Simulation summary

β-Si3N4(0001) with 6.0 NH2/nm² and 6.0 NH/nm², band of the antisymmetric N-H stretch of weakly hydrogen-bonded NH2 bonded to Hf and Si (one mode per cell) at the reacting site before the step N-Hf(NH2)(NEtMe)2* + NH3 → N-Hf(NH2)2(NEtMe)* + HNEtMe (earlier: Hf(NEtMe)4 binds at N-H and loses NEtMe as HNEtMe, then NH3 replaces the grafted group's NEtMe with NH2, releasing HNEtMe), cell area 1.5 nm² by PBEsol (remark: not checked against measurements) => infrared intensity per cell for polarization perpendicular to the surface 0.3 km/mol
alpha-cristobalite SiO2 (101) surface carrying 4.9 × 10¹⁴ single silanols/cm², band of the bend of OH bonded to Zr (mixed with the motion of the slab's own bonds; torsion of OH bonded to Si; one mode per cell) at the reacting site before the step Zr-O-H* + HfCl4 → Zr-O-HfCl3* + HCl (earlier: ZrCl4 binds at O-H and loses Cl as HCl, then H2O replaces the grafted group's Cl with OH, releasing HCl (three times)), cell area 1.6 nm² by PBEsol (remark: not checked against measurements; less sure, as it couples to atoms that were held) => infrared intensity per cell for polarization perpendicular to the surface 1.2 km/mol
NH-terminated TiN(111), with NH occupying all the next-layer N sites, band of the skeletal bend at Mo bonded to Cl, N and two O (one mode per cell) at the reacting site after the step N-H* + MoO2Cl2 → N-MoO2Cl* + HCl, cell area 0.9 nm² by rev-vdW-DF2 (remark: not checked against measurements; an idealized termination; the product may have lower forms) => infrared intensity per cell for polarization perpendicular to the surface 1.1 km/mol
hydroxylated α-Al2O3(0001), with 15.3 bridging OH per nm², band of the Al-O stretch of O bonded to two Al and Hf (mixed with the bend of CH bonded to two C; one mode per cell) at the reacting site after the step O-H* + Hf(MeCp)2Me(OMe) → O-Hf(MeCp)2(OMe)* + CH4, 1.4 nm² cell by PBEsol (remark: not checked against measurements; the product may have lower forms) => infrared intensity per cell for polarization perpendicular to the surface 16 km/mol
pristine Mo(110) slab, band of the C-O stretch of O bonded to C and two Mo (the highest in wavenumber of 3 such; one mode per cell) at the reacting site after the step Ru(dmbd)(CO)3 → Ru(dmbd)(CO)2* + CO* (dmbd = 2,3-dimethylbutadiene), cell area 1.1 nm² by PBEsol (remark: not checked against measurements; the product may have lower forms) => infrared intensity per cell for polarization perpendicular to the surface 10 km/mol
Si(111) with each topmost Si atom capped by a single H, band of the symmetric C-H stretch of CH3 bonded to C (3 modes per cell) at the reacting site after the step Si-H* + Hf(NEtMe)4 → Si-Hf(NEtMe)3* + HNEtMe, cell area 1.2 nm² by PBEsol (remark: not checked against measurements; the product may have lower forms) => infrared intensity per cell for polarization perpendicular to the surface 0.4 km/mol
pristine Ru(0001) slab, band of the antisymmetric C-H stretch of CH3 bonded to three Ru (2 modes per cell) at the reacting site after the step NMe2* → NMe* + CH3* (earlier: NMe2 is adsorbed alone), cell area 1.0 nm² by r2SCAN+rVV10 (remark: not checked against measurements; the product may have lower forms) => infrared intensity per cell for polarization perpendicular to the surface 0.1 km/mol
Si0.5Ge0.5(100), with OH on each dimer's Si and H on its Ge, on alternate sides of the row, band of the antisymmetric Si-C stretch of CH3 bonded to Si (mixed with the rock of CH3 bonded to Si; 2 modes per cell) at the reacting site after the step O-H* + SiMe3(NMe2) → O-SiMe3* + HNMe2, 1.2 nm² cell by PBEsol (remark: not checked against measurements; one random arrangement of the alloy; the product may have lower forms) => infrared intensity per cell for polarization perpendicular to the surface 0.0 km/mol
adsorbate-free GaAs(110), band of the umbrella of CH3 bonded to N (mixed with the antisymmetric deformation of CH3 bonded to Si; 2 modes per cell) at the reacting site after the step SiMe3(NMe2) → SiMe3* + NMe2*, cell area 1.4 nm² by PBEsol (remark: not checked against measurements; the product may have lower forms; rough, from few k-points) => IR band intensity per simulation cell (sum over both field directions parallel to the surface) 9.9 km/mol
a-InGaZnO4 surface at a coverage of 6.9 OH/nm², band of the rock of SiH2 bonded to two O (mixed with the skeletal bend at SiH2 bonded to two O; one mode per cell) at the reacting site after the step O-SiH2(NEt2)* + H2O → O-SiH2(OH)* + HNEt2 (earlier: SiH2(NEt2)2 binds at O-H and loses NEt2 as HNEt2), cell area 1.2 nm² by PBEsol (remark: not checked against measurements; one small patch, and a learned potential made the glass; the product may have lower forms; rough, from few k-points) => IR band intensity per simulation cell (sum over both field directions parallel to the surface) 13 km/mol
adsorbate-free (-111) face of monoclinic-phase HfO2, band of the antisymmetric C-H stretch of CH3 bonded to N (the 3rd highest in wavenumber of 3 such; 2 modes per cell) at the reacting site after the step SiMe2(NMe2)2 → SiMe2(NMe2)* + NMe2*, cell area 1.3 nm² by PBEsol (remark: not checked against measurements; the product may have lower forms) => infrared intensity per cell for polarization perpendicular to the surface 8.9 km/mol